Simulation summary

According to HSE06, the (11-20) surface of ZrInSeS in R3m (3.6 Å film) has a work function φ of 4.32 eV.
According to SCAN+rVV10, NbVB in I4/mmm, No. 139 has a DOS within ~0.2 eV of E$_F$ of 0.445 states/eV per atom.
At the HSE06 level, Fr$_3$KBr$_3$Cl in Amm2, No. 38 shows an enthalpy of formation of -1.90 eV atom⁻¹.
At the r2SCAN+rVV10+SOC level, the CsGaH$_4$(100) surface in Pnma, No. 62 (slab thickness = 4.9 Å) (remark: doubtful: it includes the strain energy of another functional's geometry) shows a surface formation energy of 0.17 J m⁻².
At the PBEsol level, CrPdPt$_2$ in P4/mmm, No. 123 shows a DOS within ~0.4 eV of E$_F$ of 1.130 states/eV per atom, a spin polarization near the Fermi level of 56.77 %, a max. atomic spin moment m$_s$ of 2.644 μB, a magnetocrystalline anisotropy energy (MAE, easy axis positive) of -0.981 meV per atom, a K$_{MCA}$ (> 0 for an easy axis) of -11.02 MJ/m³ and an orbital contribution to the magnetic moment of the most magnetic element of 0.055 μB.
According to PBEsol, MgGa$_2$ in Fd$\bar{3}$m, No. 227 has a DOS within ~0.4 eV of E$_F$ of 0.450 states/eV per atom.
At the HSE06 level, TiTa in P4/nmm (remark: doubtful: it includes the strain energy of another functional's geometry) shows an enthalpy of formation of 0.12 eV atom⁻¹.
At the mBEEF level, the (010) surface of In2AlN2P in Imm2 (10.0 Å film) shows a work function φ of 3.88 eV.
According to r2SCAN, a neutral Te vacancy (site 1 of 2) in In5Te6 in C2/m (33-atom cell, In-rich) has a defect formation enthalpy ΔH$_f$ of 1.00 eV.
According to r2SCAN, Na substituting for Cu in Cu3N in Pm-3m (1 in 24) has an average distance from the dopant site to its 2 nearest neighbors of 2.108 Å and a relative variation of the volume per atom of 2.126 %.
According to PBEsol, the MgPb$_2$Sn$_2$S$_5$(11$\bar{2}$0) surface in R3m, No. 160 (slab thickness = 8.0 Å) has an ionization energy of 4.60 eV.
According to r2SCAN, a neutral Si vacancy (site 6 of 6) in SiSn in Pmm2 (24-atom cell, Si-rich) has a defect formation enthalpy ΔH$_f$ of 3.00 eV.
At the r2SCAN level, Li on the Pb site (site 1 of 2) in PbCdSe$_2$ in C2/m, No. 12 (1 out of 12) shows an a-axis length of 7.210 Å, a unit-cell parameter b of 4.163 Å, a length of lattice vector c of 27.49 Å, an average distance from the dopant site to its 6 nearest neighbors of 2.951 Å and a relative variation of the volume per atom of -1.435 %.
According to r2SCAN, the TaAu$_4$(110) surface in I4/mmm, No. 139 (slab thickness = 4.1 Å) has a work function φ of 4.93 eV.
At the PBEsol level, CaRu$_2$BGe$_2$ in P4/mmm, No. 123 shows a DOS within ~0.4 eV of E$_F$ of 0.366 states/eV per atom.
At the r2SCAN level, Zn on the Al site (next to 12 Al) in AgCu$_2$Al$_4$ in R$\bar{3}$m, No. 166 (1 out of 16) shows an a-axis length of 2.785 Å, a length of lattice vector c of 46.14 Å, an average distance from the dopant site to its 12 nearest neighbors of 2.809 Å and a relative variation of the volume per atom of -0.241 %.